DFT results

When a C atom (in C6H10; bonded to 2 C, and to C of the surface) of reacted 3-hexyne (turned into C7H13 (with CH3 from the slab, on Si)) on amorphous SiO₂ with a surface Si-CH₃ density of 4.1 nm⁻² (adsorbed at a surface density of 0.69 × 10¹⁴ per cm²) is calculated with PBEsol ΔSCF on r2SCAN+rVV10 geometries (remark: not checked against measurements; one small patch, and a learned potential made the glass; other products may be lower), the core-level C 1s binding-energy shift (relative to C bonded to 2 C in gaseous hexyne) is -0.38 eV.

We ran LDA on polar orthorhombic (Pca21) HfO2 with Lu on 12.5% of the cation sites and Ta on 12.5% of the cation sites (stress-free, one quasi-random Hf24Lu4Ta4O64 cell, uniform polarization reversal with oxygen crossing the cation planes, through Pbcm) (remark: the same calculation in r2SCAN+rVV10 missed its lab check; real films switch at far lower fields) and found that its theoretical intrinsic coercivity from the steepest slope of the polarization-reversal path, forward is 18.8 MV/cm and its E_c (intrinsic, max. path slope, backward) is 19.7 MV/cm.

We ran PBEsol on anatase TiO2 with 1 Zr for Ti in 8 formula units ((001) film at 0% biaxial strain, space group P-42m, the ideal anatase cell's axes a ≤ b, single domain at 0 K and fixed strain) (remark: the same calculation in r2SCAN+rVV10 missed its lab check) and found that its effective dielectric constant perpendicular to the film plane over a ±1 MV/cm field range is 27.2, its out-of-plane induced polarization at 1 MV/cm is 2.32 μC/cm2 and its stored energy density at an out-of-plane field of 1 MV/cm is 1.15 J/cm³.

We ran HSE06 on r2SCAN geometries on an In atom (neighbours O at 2.01, 2.03, 2.12, 2.17 and 2.57 Å; nearest metal Ga at 3.05 Å; 2.51 Å from the defect) at an O vacancy (charge +2; the missing O was bonded to 2 In and 1 Ga; nearest metals Ga at 2.2 Å, In at 2.5 Å, In at 2.6 Å, Ga at 3.1 Å and In at 3.4 Å) in In-Ga-Zn oxide (amorphous, 1:4:1 metal atomic ratio) (remark: such values missed their lab check, which had only other elements; a learned potential made the glass) and found that its ¹¹⁵In quadrupole coupling C_Q (eQV_zz/h) is 340 MHz and its EFG tensor asymmetry is 0.45.

When a Ge dangling bond backed by two Si and one Ge near the interface of SiO₂ on relaxed Si₀.₇₅Ge₀.₂₅(001) (1.4 Å into the Si0.75Ge0.25 from interface 1, total charge 0, reaction: Ge• + H2 → Ge-H + H) is calculated with r2SCAN (remark: one path at one site in one model; the released atom ends up bonded, not free; the same calculation in HSE06 missed its lab check), the reverse barrier is 0.89 eV.

We ran ωB97M-V//ωB97X-D3(BJ) on the gas-phase ion-pair formation e⁻ + HSCH2CH2SH → HSCHCH2SH⁺ (rearranged) + H⁻ + e⁻ (parent molecule: 1,2-ethanedithiol) (remark: not checked against measurements) and found that its 0 K thermochemical threshold energy is 10.04 eV.

We ran optB88-vdW//rev-vdW-DF2 on the reaction cyclo[C(CHCH)CCCHCH]* → cyclo[C(CH)CCCHCH]* + CH* on Si-terminated NiSi2(111) (remark: not checked against measurements) and found that its ΔE_rxn (species adsorbed separately) is 1.38 eV.

We ran r2SCAN on Hf₀.₅Zr₀.₅O₂ with the tetragonal P42/nmc structure (zero stress, one Hf₁₆Zr₁₆O₆₄ special quasirandom structure (SQS)) (remark: the same calculation in r2SCAN+rVV10 missed its lab check) and found that its E − E_Pca2_1 is 56.4 meV per formula unit.

When Ti solute at the CSL-matched Mo(110)‖Ru(0001) interface (1 solute per 1.05 nm², 15:16 surface unit cell match, twist angle 24.7°, Ru strain 3% and 0.9%) is calculated with PBEsol (remark: the same calculation in r2SCAN missed its lab check; an idealized interface, with no sites tried inside the Ru), the solute-induced change in the work of separation per solute atom in the Rice-Wang model, solute on the Mo side after fracture (negative = embrittling) is -0.05 eV.

We ran r2SCAN+rVV10 on wurtzite AlN alloyed with Be and Hf at 8.33% and 8.33% of the cation sites, respectively (zero stress, one Al₄₀Be₄Hf₄N₄₈ special quasirandom structure (SQS)) and found that its effective coordination number of aluminum is 4.0, its mean interatomic distance from Al to its bonded neighbors is 1.891 Å, its effective coordination number of beryllium is 3.9, its mean interatomic distance from Be to its bonded neighbors is 1.837 Å, its effective coordination number of hafnium is 4.0 and its mean interatomic distance from Hf to its bonded neighbors is 2.027 Å.

When Sc on Al's site at the antiphase boundary on (112) in RuAl (Pm-3m) (with a shift of 1/2[11-1], after sliding sideways from the ideal structure) is calculated with PBEsol on r2SCAN geometries (remark: not checked against measurements), the segregation energy at the site closest to the fault plane (negative = bound) is -0.235 eV.

We ran PBEsol + defect scattering theory on Al₂La (Fd3̄m, #227) (remark: not checked against measurements; this defect holds the excess only below a site fraction of about 4e-11 at 400 °C) and found that its residual resistivity per at.% excess Al in the dilute limit, with La vacancies as the compensating defect is 44.7 uOhm cm.